Computed values

crystal, case, theory, remark, result
"native W oxide modelled as amorphous WO3 at an OH density of 4.1 nm⁻², after the reaction O-H* + MoO2Br2 → O-MoO2Br* + HBr", "reaction MoO2Br* + H2 → MoHOBr(OH)*, slab cell with a surface area of 1.46 nm²", r2SCAN+rVV10, one patch of a glass that a learned potential made, lower limit of the transition-state imaginary frequency 1556 1/cm
hydroxylated rutile-type SnO2(110) with 4.7 μ1-OH and 4.7 μ2-OH per nm², "reaction O-H* + Ru(EtCp)2 → O-Ru(EtCp)* + EtCpH (Ru(EtCp)2 = bis(ethylcyclopentadienyl)ruthenium), slab cell with a surface area of 1.29 nm²", r2SCAN+rVV10, sensitive to the slab's thickness, "lower limit of the transition-state imaginary frequency 1161 1/cm; ZPE correction to the transition-state energy, relative to the separated reactants -0.17 eV"